Formula; Space group; Functional; Electronic DOS at the Fermi energy [per eV per atom]
Ba12Au5O2; C2/m; r2SCAN; 0.73
Mg2RhAg; Fm-3m; r2SCAN; 0.37
CuAsSe; Pnma; r2SCAN; 0.089
KCuSbI6; C2; r²SCAN+U+rVV10; 0.35
ZnSnBiSb; R3m; r²SCAN+rVV10; 0.15
Rh10GeAs4; R-3m; r2SCAN; 0.40
AgGa3Al2; C2/m; r2SCAN; 0.35
PuRu2SiC; Cmcm; r2SCAN; 0.80
Hf2BBi; R-3m; r2SCAN; 0.57
FeRh6Zn; P4/mmm; r2SCAN; 0.93
Hg6As2Br2Cl; P-1; r²SCAN+rVV10; 0.10
Sc2Ir3Al; Cmmm; r2SCAN; 0.085
Co7Ir3; Amm2; r2SCAN; 0.92
MgIrGa; I212121; r2SCAN; 0.25
CoPdRh2O6; Cmmm; r²SCAN+U; 0.50
KEuSiSe4; P21/m; r²SCAN+rVV10; 0.62